Computed values

rhombohedral V3AlO6 (R3), +2.4% strain along [0001], no Poisson relaxation by SevenNet-0 (machine-learned potential) -> E_strain 4.474 meV/atom, uniaxial stress (tension positive) 5.841 GPa
galena (PbS), +2.4% [001] uniaxial strain by PET-MAD-S 1.6 (machine-learned potential) -> E_strain 5.406 meV/atom, uniaxial stress (tension positive) 2.599 GPa
Ga6N5P (Cm), +4.5% biaxial strain in the (001) plane, other dimensions held by GFN1-xTB (tight binding) -> E_strain 33.99 meV/atom, mean in-plane normal stress in the tension-positive convention 7.532 GPa
Hf3NbN4 (R-3m), -2% biaxial strain in the (0001) plane by PET-OMAD-S (machine-learned potential) -> E_strain 11.03 meV/atom, mean in-plane normal stress in the tension-positive convention -7.906 GPa